DFT results

Zr4GeAlC2 [P-6m2] by SevenNet-0 (machine-learned potential) -> Voigt–Reuss–Hill shear modulus 45.00 GPa, isotropic Young's modulus in the Voigt–Reuss–Hill (VRH) scheme 120.1 GPa, elastic stiffness constant C11 172.8 GPa, elastic stiffness constant C12 84.70 GPa, elastic stiffness constant C13 98.94 GPa, elastic stiffness constant C33 179.0 GPa
NiAgCu2 [P4/mmm] by EAM (force field) -> Voigt–Reuss–Hill shear modulus 23.34 GPa, isotropic Young's modulus in the Voigt–Reuss–Hill (VRH) scheme 65.47 GPa, elastic stiffness constant C11 127.1 GPa, elastic stiffness constant C12 98.89 GPa, elastic stiffness constant C13 108.6 GPa, elastic stiffness constant C33 121.9 GPa
ScAl3O6 [R3] by MACE-MPA-0 (machine-learned potential) -> Voigt–Reuss–Hill shear modulus 112.4 GPa, isotropic Young's modulus in the Voigt–Reuss–Hill (VRH) scheme 285.0 GPa, elastic stiffness constant C11 392.9 GPa, elastic stiffness constant C12 158.7 GPa, elastic stiffness constant C13 107.1 GPa, elastic stiffness constant C33 325.3 GPa
2H-gallium arsenide by PET-OMAD-S (machine-learned potential) -> Voigt–Reuss–Hill shear modulus 36.72 GPa, isotropic Young's modulus in the Voigt–Reuss–Hill (VRH) scheme 92.71 GPa, elastic stiffness constant C11 118.2 GPa, elastic stiffness constant C12 47.30 GPa, elastic stiffness constant C13 27.87 GPa, elastic stiffness constant C33 142.7 GPa [experimental value: GaAs (F-43m): shear modulus 48.7 GPa, Young's modulus 117 GPa]
ScAlO3 [R3c] by rigid-ion Morse (force field) -> Voigt–Reuss–Hill shear modulus 106.2 GPa, isotropic Young's modulus in the Voigt–Reuss–Hill (VRH) scheme 272.8 GPa, elastic stiffness constant C11 408.1 GPa, elastic stiffness constant C12 170.6 GPa, elastic stiffness constant C13 119.3 GPa, elastic stiffness constant C33 302.4 GPa [experimental value: ScAlO3 (perovskite, Pnma): shear modulus 140 GPa (isotropic aggregate)]
ZrW2N3 [P-3m1] by PET-OMAD-S (machine-learned potential) -> Voigt–Reuss–Hill shear modulus 90.66 GPa, isotropic Young's modulus in the Voigt–Reuss–Hill (VRH) scheme 249.7 GPa, elastic stiffness constant C11 451.2 GPa, elastic stiffness constant C12 249.2 GPa, elastic stiffness constant C13 309.4 GPa, elastic stiffness constant C33 404.7 GPa
Tl6Sb5Bi [P-4m2], using the In6Sb5Bi cell parameters by PET-OMAD-S (machine-learned potential) -> Voigt–Reuss–Hill shear modulus 15.40 GPa, isotropic Young's modulus in the Voigt–Reuss–Hill (VRH) scheme 41.80 GPa, elastic stiffness constant C11 71.89 GPa, elastic stiffness constant C12 31.82 GPa, elastic stiffness constant C13 42.94 GPa, elastic stiffness constant C33 60.53 GPa
hexagonal diamond Si [P63/mmc] by DFT (PBEsol) -> Voigt–Reuss–Hill shear modulus 59.84 GPa, isotropic Young's modulus in the Voigt–Reuss–Hill (VRH) scheme 148.0 GPa, elastic stiffness constant C11 184.1 GPa, elastic stiffness constant C12 55.54 GPa, elastic stiffness constant C13 38.76 GPa [experimental value: Si (Fd-3m): shear modulus 68.1 GPa (Voigt average of single-crystal constants), Young's modulus 165 GPa]
L10 CoNi [P4/mmm] by MEAM (force field) -> Voigt–Reuss–Hill shear modulus 96.84 GPa, isotropic Young's modulus in the Voigt–Reuss–Hill (VRH) scheme 251.3 GPa, elastic stiffness constant C11 342.4 GPa, elastic stiffness constant C12 108.8 GPa, elastic stiffness constant C13 168.2 GPa, elastic stiffness constant C33 288.8 GPa [experimental value: CoNi (fcc, Fm-3m): shear modulus 69.6 GPa, Young's modulus 183.4 GPa (tensile test)]
Mg4Hg4S5Se3 [R3m] by PET-OMat-S (machine-learned potential) -> Voigt–Reuss–Hill shear modulus 16.18 GPa, isotropic Young's modulus in the Voigt–Reuss–Hill (VRH) scheme 43.62 GPa, elastic stiffness constant C11 71.29 GPa, elastic stiffness constant C12 40.19 GPa, elastic stiffness constant C13 33.00 GPa, elastic stiffness constant C33 76.15 GPa
In2AlN3 [P3m1] by PET-OMAD-S (machine-learned potential) -> Voigt–Reuss–Hill shear modulus 60.44 GPa, isotropic Young's modulus in the Voigt–Reuss–Hill (VRH) scheme 159.6 GPa, elastic stiffness constant C11 238.5 GPa, elastic stiffness constant C12 101.9 GPa, elastic stiffness constant C13 90.08 GPa, elastic stiffness constant C33 295.4 GPa
TaNbC2 [P-6m2] by SevenNet-0 (machine-learned potential) -> Voigt–Reuss–Hill shear modulus 50.40 GPa, isotropic Young's modulus in the Voigt–Reuss–Hill (VRH) scheme 141.2 GPa, Poisson's ratio (Voigt–Reuss–Hill average) 0.401
ScN (scandium nitride) [P63mc], using the InN cell parameters by PET-OMAD-S (machine-learned potential) -> Voigt–Reuss–Hill shear modulus 59.36 GPa, isotropic Young's modulus in the Voigt–Reuss–Hill (VRH) scheme 148.3 GPa, elastic stiffness constant C11 194.4 GPa, elastic stiffness constant C12 78.41 GPa, elastic stiffness constant C13 56.43 GPa, elastic stiffness constant C33 135.2 GPa
Li7Mn4RhO12 [C2] by MACE-MPA-0 (machine-learned potential) -> Voigt–Reuss–Hill shear modulus 60.46 GPa, isotropic Young's modulus in the Voigt–Reuss–Hill (VRH) scheme 155.3 GPa, Poisson's ratio (Voigt–Reuss–Hill average) 0.284, polycrystalline longitudinal sound velocity 6.886 km/s, aggregate shear-wave velocity V_S 3.782 km/s, Θ_D (elastic) 598.6 K
TiSiO4 (titanium orthosilicate) [Fmmm] by SevenNet-0 (machine-learned potential) -> Voigt–Reuss–Hill shear modulus 19.23 GPa, isotropic Young's modulus in the Voigt–Reuss–Hill (VRH) scheme 54.16 GPa, Poisson's ratio (Voigt–Reuss–Hill average) 0.408, polycrystalline longitudinal sound velocity 8.305 km/s, aggregate shear-wave velocity V_S 3.271 km/s, Θ_D (elastic) 396.6 K
RuCoNi [I4mm] by PET-OMat-S (machine-learned potential) -> Voigt–Reuss–Hill shear modulus 111.5 GPa, isotropic Young's modulus in the Voigt–Reuss–Hill (VRH) scheme 279.2 GPa, elastic stiffness constant C11 356.4 GPa, elastic stiffness constant C12 74.44 GPa, elastic stiffness constant C13 144.8 GPa, elastic stiffness constant C33 249.7 GPa
MoWO5 [Amm2] by SevenNet-l3i5 (machine-learned potential) -> Voigt–Reuss–Hill shear modulus 59.91 GPa, isotropic Young's modulus in the Voigt–Reuss–Hill (VRH) scheme 161.2 GPa, Poisson's ratio (Voigt–Reuss–Hill average) 0.345, polycrystalline longitudinal sound velocity 6.497 km/s, aggregate shear-wave velocity V_S 3.159 km/s, Θ_D (elastic) 436.2 K
La3CoAl2O9 [P4/mmm] by MACE-MPA-0 (machine-learned potential) -> Voigt–Reuss–Hill shear modulus 99.64 GPa, isotropic Young's modulus in the Voigt–Reuss–Hill (VRH) scheme 250.8 GPa, elastic stiffness constant C11 286.8 GPa, elastic stiffness constant C12 122.3 GPa, elastic stiffness constant C13 116.8 GPa, elastic stiffness constant C33 274.7 GPa
BaSrRuO4 [I4mm] by SevenNet-0 (machine-learned potential) -> Voigt–Reuss–Hill shear modulus 37.85 GPa, isotropic Young's modulus in the Voigt–Reuss–Hill (VRH) scheme 100.7 GPa, elastic stiffness constant C11 132.7 GPa, elastic stiffness constant C12 72.42 GPa, elastic stiffness constant C13 79.29 GPa, elastic stiffness constant C33 176.0 GPa
ZrTi3N4 [Pm-3m] by MACE-MPA-0 (machine-learned potential) -> Voigt–Reuss–Hill shear modulus 133.5 GPa, isotropic Young's modulus in the Voigt–Reuss–Hill (VRH) scheme 339.6 GPa, elastic stiffness constant C11 496.6 GPa, elastic stiffness constant C12 123.2 GPa, elastic stiffness constant C44 106.4 GPa, Poisson's ratio (Voigt–Reuss–Hill average) 0.272
Hg3ZnSe4 [P3m1] by PET-OMAD-S (machine-learned potential) -> Voigt–Reuss–Hill shear modulus 15.52 GPa, isotropic Young's modulus in the Voigt–Reuss–Hill (VRH) scheme 42.35 GPa, elastic stiffness constant C11 70.56 GPa, elastic stiffness constant C12 43.54 GPa, elastic stiffness constant C13 37.20 GPa, elastic stiffness constant C33 92.93 GPa
Sc3BSn [Pm-3m], using the Sc3BPb cell parameters by DFT (LDA) -> Voigt–Reuss–Hill shear modulus 74.49 GPa, isotropic Young's modulus in the Voigt–Reuss–Hill (VRH) scheme 174.7 GPa, elastic stiffness constant C11 209.9 GPa, elastic stiffness constant C12 28.35 GPa, elastic stiffness constant C44 65.24 GPa, Poisson's ratio (Voigt–Reuss–Hill average) 0.172
Ag2CeYSe4 [C2/m] by MACE-MPA-0 (machine-learned potential) -> Voigt–Reuss–Hill shear modulus 16.19 GPa, isotropic Young's modulus in the Voigt–Reuss–Hill (VRH) scheme 43.79 GPa
fcc nickel by SevenNet-0 (machine-learned potential) -> Voigt–Reuss–Hill shear modulus 83.35 GPa, isotropic Young's modulus in the Voigt–Reuss–Hill (VRH) scheme 222.6 GPa, elastic stiffness constant C11 292.3 GPa, elastic stiffness constant C12 191.7 GPa, elastic stiffness constant C44 116.9 GPa [experimental value: shear modulus 76 GPa (fcc), Young's modulus 207 GPa (bulk), C11 247 GPa (fcc, 300 K), C12 151 GPa, C44 118.5 GPa (single crystal, magnetically saturated)]